First-principles data

formula; system; functional; mean Si–Ge anchoring bond length, pre-kick [Å]; d(Si-Cl) within the group, prior to the kick [Å]; Σq_Bader of the group before the kick [e]
Si₀.₅Ge₀.₅(100)-(2×1) with one H on each dimer atom, then H replaced by Cl at 0.8 per nm²; recoil ejection of SiCl from the surface, outward momentum normal to the surface imparted to the entire SiCl moiety, attached via 3 Si–Ge bonds with its Si lying 1.94 Å beneath the topmost atom, 1.22 nm² simulation cell, 0 K; r2SCAN; 2.41; 2.08; 0.17